With DFT (PBEsol), we obtain for FePd7 (Fm-3m) (biaxially strained by +0.75% in the (110) plane) an E_strain of 1.540 meV per atom and an avg. in-plane stress (+ = tension) of 2.344 GPa.

Calculations on In4Al2P3Sb2As (R3) (biaxially strained by -0.75% in the (10-10) plane) with PET-OMat-S+D3(BJ) (machine-learned potential) yield an E_strain of 0.962 meV per atom and an avg. in-plane stress (+ = tension) of -0.770 GPa.

Calculations on Rb2Pt3S4 (Fmmm) (biaxially strained by -3% in the (001) plane) with DFT-LDA yield an E_strain of 13.21 meV per atom and an avg. in-plane stress (+ = tension) of -3.022 GPa.

Calculations on Nb2MoTe6 (C2/m) ((100) biaxial strain, ε_∥ = +1%, ε_⊥ = 0) with r2SCAN+D3(BJ) yield an E_strain of 1.318 meV per atom and an avg. in-plane stress (+ = tension) of 0.946 GPa.

With PET-MAD-S 1.6 (machine-learned potential), we obtain for Ta2TiNb12 (I4/m) (under uniaxial strain of -0.75% in the [001] direction) an E_strain of 0.217 meV per atom and a uniaxial stress (tension positive) of -0.495 GPa.

Calculations on VPt2Al4 (R-3m) (+2% uniaxial strain along [1-100]) with SevenNet-l3i5 (machine-learned potential) (remark: not the ground state) yield an E_strain of 2.184 meV per atom and a uniaxial stress (tension positive) of 2.218 GPa.

Calculations on SiTe (C2) (under uniaxial strain of -0.5% in the [100] direction) with rVV10 yield an E_strain of 0.032 meV per atom and a uniaxial stress (tension positive) of -0.092 GPa.

With PET-OMAD-S (machine-learned potential), we obtain for Lu2C2N4O (C2/c) (biaxially strained by -1.5% in the (001) plane) an E_strain of 2.803 meV per atom and an avg. in-plane stress (+ = tension) of -2.744 GPa.

With DFT (PBEsol), we obtain for Hf3PbO (Cmcm) (biaxially strained by -2% in the (010) plane) (remark: doubtful) an E_strain of 5.165 meV per atom.

Calculations on BaMgCu2P2 (P-3m1) (biaxially strained by +1.5% in the (10-10) plane) with SevenNet-0 (machine-learned potential) yield an E_strain of 2.509 meV per atom and an avg. in-plane stress (+ = tension) of 1.392 GPa.

With DFT (PBEsol), we obtain for a 2D slab of B2NSb (+2.25% equibiaxial in-plane strain) an E_strain of 10.45 meV per atom and an average in-plane stress (tensile positive) of 2.215 N/m.

Calculations on La2CoNiCu2Si4 (P4mm) ((110) biaxial strain, ε_∥ = +3%, ε_⊥ = 0) with r2SCAN meta-GGA yield an E_strain of 23.62 meV per atom and an avg. in-plane stress (+ = tension) of 7.253 GPa.

Calculations on ScBiO4 (Cmmm) (-0.5% biaxial strain in the (010) plane) with DFT-LDA yield an E_strain of 0.951 meV per atom and an avg. in-plane stress (+ = tension) of -2.466 GPa.

With DFT (PBEsol), we obtain for In3NP2 (P3m1) ((0001) biaxial strain, ε_∥ = +1.6%, ε_⊥ = 0) an E_strain of 5.476 meV per atom and an avg. in-plane stress (+ = tension) of 2.556 GPa.

Calculations on V3Se (I-42m) (under uniaxial strain of +4.5% in the [001] direction) with PET-MAD-S 1.6 (machine-learned potential) yield an E_strain of 15.95 meV per atom and a uniaxial stress (tension positive) of 7.914 GPa.

Calculations on InAu2Sb (P4/mmm) (-0.5% uniaxial strain along [100]) with r2SCAN meta-GGA (remark: doubtful: the k-mesh, or the interpolation on it, may be too coarse) yield an E_strain of 0.082 meV per atom and a uniaxial stress (tension positive) of -0.211 GPa.

Calculations on Mg3CdF8 (Cmmm) (-1.5% biaxial strain in the (100) plane) with DFT-LDA yield an E_strain of 4.051 meV per atom and an avg. in-plane stress (+ = tension) of -3.800 GPa.

With OFR2, we obtain for CaRh3Ge2 (P6/mmm) (-3% uniaxial strain along [0001]) (remark: doubtful) an E_strain of 13.27 meV per atom.

Calculations on CrFe3Te4 (P-43m) ((001) biaxial strain, ε_∥ = -3%, ε_⊥ = 0) with CHGNet 0.3.0 (machine-learned potential) yield an E_strain of 12.33 meV per atom and an avg. in-plane stress (+ = tension) of -2.976 GPa.

Calculations on K2UO4 (I4/mmm) (+3% biaxial strain in the (100) plane, other dimensions held) with r2SCAN meta-GGA yield an E_strain of 14.27 meV per atom and an avg. in-plane stress (+ = tension) of 3.844 GPa.

With PET-OMat-S (machine-learned potential), we obtain for EuHCl (P4/nmm) (+0.5% uniaxial strain along [110]) an E_strain of 0.097 meV per atom and a uniaxial stress (tension positive) of 0.325 GPa.

With r2SCAN meta-GGA, we obtain for BaZrO3 (I4/mcm) (+6.75% shear deformation between [110] and [001]) an E_strain of 18.96 meV per atom and a shear stress component of 6.140 GPa.

Calculations on Al2TeO6 (P-31m) (+1.5% biaxial strain in the (11-20) plane) with PET-OMAD-S (machine-learned potential) yield an E_strain of 5.627 meV per atom and an avg. in-plane stress (+ = tension) of 6.110 GPa.

Calculations on LuSiO (R-3m) (+3.38% shear deformation between [11-20] and [1-100]) with SevenNet-l3i5 (machine-learned potential) yield an E_strain of 2.480 meV per atom and a shear stress component of 1.476 GPa.